Compound & Case & Theory & Remark & min. E$_{seg}$, E(most stable segregation site) − E(most stable site in bulk Ir) [eV] \\
\hline
N at the Σ5 CSL twist boundary on the (001) plane of fcc Ir & 1.35 at/nm² of solute & RPBE & the same calculation in r2SCAN missed its lab check & -1.48 \\